DFT results

Calculations on PdAgBe4 (space group F-43m) with GGA-PBEsol yield a net magnetic moment of 0.0 μB/atom.
With r²SCAN+rVV10, we obtain for KScO2 (space group R-3m) a net magnetic moment of 0.0 μB/atom.